According to RPBE//rev-vdW-DF2, CCHC(CC)CHCHCC adsorbed on Ru(0001) precovered with 7.9 O per nm² (1.02 nm² cell) (remark: the same calculation in rev-vdW-DF2 missed its lab check on clean surfaces) has a formation energy referenced to gas-phase CH4 and H2 of 16.15 eV and a change in adsorption energy relative to the clean surface (positive = weaker binding) of 3.06 eV.

According to r2SCAN+rVV10//rev-vdW-DF2, Al(N(CH3)2)2Cp adsorbed on Al-terminated θ-CuAl2(001) (remark: the same calculation in rev-vdW-DF2 missed its lab check) has an E_form vs. Al(N(CH3)2)2Cp(g) of -2.79 eV and a formation energy taking Al(s), CH4(g), NH3(g) and H2(g) as the reference states of 7.66 eV.

According to optB88-vdW//rev-vdW-DF2, cyclic CCHCHCHCH adsorbed on the Mo(321) surface (remark: the same calculation in rev-vdW-DF2 missed its lab check) has a formation energy referenced to gas-phase CH4 and H2 of 3.63 eV.

According to r²SCAN, F at an interstitial site in low-density amorphous InGaZnO4, ρ = 5.24 g cm⁻³ (fluoride site at q = -1, bond lengths F–Ga 2.18 Å, F–In 2.20 and 2.33 Å, Fermi level at the CBM, relative to ½F2) (remark: a learned potential made the glass; not checked against measurements; one site in one model) has an E^f (q = -1) of -2.71 eV.

At the RPBE//rev-vdW-DF2 level, Rh(111) with adsorbed RhH(CO)2 (remark: the same calculation in rev-vdW-DF2 missed its lab check) shows a formation energy taking Rh(s), CH4(g), H2O(g) and H2(g) as the reference states of 3.13 eV.

According to rev-vdW-DF2, Ir(211) with adsorbed CHCHO (remark: this method missed its lab check) has a formation energy w.r.t. CH4(g) + H2O(g) + H2(g) of 1.54 eV.

At the RPBE//rev-vdW-DF2 level, CCO adsorbed on Cu(111) (remark: the same calculation in rev-vdW-DF2 missed its lab check) shows a formation energy w.r.t. CH4(g) + H2O(g) + H2(g) of 4.35 eV.

According to r2SCAN+rVV10//rev-vdW-DF2, Mo(NH2) bound to the (001) face of β-Mo2N terminated by both molybdenum and nitrogen (remark: the same calculation in rev-vdW-DF2 missed its lab check) has a formation energy w.r.t. Mo(s) + NH3(g) + H2(g) of 0.50 eV.